Crystal  Space group  Case  experiment  Functional  Remark  Result
palladium platinum antimonide PdPtSb2  #164  Si on the Sb site (Si_Sb), 1 in 18  -  mBEEF  doubtful: it includes the strain energy of another functional's geometry  substitutional energy 0.06 eV
AlIn5As4Sb2  #1  neutral As antisite on the In site (As_In) (site 1 of 5), 24-atom cell, from the pure elements  -  MS0  doubtful: it includes the strain energy of another functional's geometry  ΔE_f 1.64 eV
intermetallic Ir2CuZn5  #139  neutral Ir antisite on the Cu site (Ir_Cu), 32-atom cell  -  r2SCAN+SOC  -  DOS within ~0.4 eV of E_F 0.327 states/eV per atom
Y3MnAlS7  P63  As substituting for S (site 3 of 3), 1 in 14  -  PBEsol+DMFT  not the ground state  largest persistent d-electron local moment in the paramagnet 4.457 Bohr magnetons; largest unscreened (instantaneous) d-shell local moment 4.522 Bohr magnetons
intermetallic Y2ZnIn  #225  -  -  WC  -  theoretical bandgap energy 0.00 eV
Ni2VPO7  Cm  Pd substituting for Ni, 1 in 6  -  HSE06  -  cell length a 6.350 angstrom; length of lattice vector b 8.441 angstrom; c-axis lattice parameter 4.745 angstrom; change in average atomic volume 1.655 %
potassium titanium tin oxide K2TiSnO6  #99  -  -  LDA  -  DOS within ~0.4 eV of E_F 0.942 states/eV per atom; spin polarization around the Fermi energy -0.37 %; highest spin moment of any atom 0.013 Bohr magnetons
Ga3Al3S6TeSe2  #8  -  -  HSE06  -  energy relative to the composition-weighted average of AlGaS2Se and AlGaS2Te in their Cm forms 0.992 meV per atom
NiSO4  Cmcm  neutral Ni interstitial, 36-atom cell  -  PBEsol  not the ground state  total magnetization of the cell 12 Bohr magnetons; highest spin moment of any atom 1.483 Bohr magnetons
bismuth tetroxide  #52  F on the O site (F_O) (2-fold site), 1 in 32  undoped BiO2 (monoclinic, C2/c): optical gap = 2.0 eV (powder, UV-Vis diffuse reflectance)  r2SCAN  -  theoretical largest spacing between adjacent energy levels near the Fermi level 1.288 eV; theoretical ε(lowest unoccupied) − ε(highest occupied) 0.000 eV
CdI2-type nickel(IV) oxide  -  P on the O site (P_O), 1 in 18  -  r2SCAN+D3(BJ)  -  total magnetization of the cell 1 Bohr magnetons; highest spin moment of any atom 0.377 Bohr magnetons
Sc2PBi  #166  -  -  HSE06  -  DOS within ~0.4 eV of E_F 0.232 states/eV per atom
intermetallic TaRu2In  #123  (110) slab, 6.7 Å film  -  HSEsol  -  WF 4.86 eV
PbCoO6At  #149  (11-20) slab, 7.8 Å film  -  SOGGA  doubtful: it includes the strain energy of another functional's geometry  E_surf 0.68 J m⁻²
dititanium carbide  #62  (100) slab, 19.8 Å film  -  r2SCAN+D3(BJ)-ATM  -  WF 2.57 eV
indium gallium aluminum antimonide In2Ga2Al3Sb7  #1  -  -  HSE06  -  theoretical largest spacing between adjacent energy levels near the Fermi level 1.111 eV; theoretical ε(lowest unoccupied) − ε(highest occupied) 1.111 eV